Computed values

Within GGA-PBEsol, neutral Cl on the Ca site (Cl_{Ca}) in CaCH2O3Cl (No. 12) (vs. pure elements, 32 atoms/cell) is found to have a defect formation enthalpy ΔH_f of 10.26 eV. GaBSb2 (No. 156) was studied in GGA-PBE (remark: doubtful: it includes the strain energy of another functional's geometry), where its E_f equals 0.29 eV/atom. Within HSE, the (010) hafnium titanate surface (No. 18) (5.1 Å thick layer) is found to have an electron affinity of 3.21 eV. Within GGA-PBE, the (10-10) surface of MoAl5 (P6322) (12.8 Å film) is found to have an E_surf of 1.90 J/m².